Computed values

Formula; Functional; Remark; Result
P-6m2 InSe(0001) on P63/mmc BaAgP(0001); r2SCAN+rVV10 with HSE06 band edges; -; "VBO (film relative to the substrate) -1.62 eV; CBO (film relative to the substrate) -1.25 eV"
GaN with an a-Al0.7Sn0.3O1.65 overlayer; r2SCAN with hybrid band edges; a learned potential made the glass; hole tunneling barrier 1.58 eV